Calculated properties

Q: What does DFT-r2SCAN give for BaTiRhP2 (I-4m2)?
A: The Ba 5d contribution to N(EF) in states per eV per Ba atom is 0.11, the Ti 3d contribution to N(EF) in states per eV per Ti atom is 0.60, the Rh 4d contribution to N(EF) in states per eV per Rh atom is 0.79 and the P 3p contribution to N(EF) in states per eV per P atom is 0.19.